Formula & Symmetry & Functional & Formation energy [eV per atom] \\
\hline
Lu3Ni2Ir4B3 & No. 21 & DFT (r2SCAN) & -0.72 \\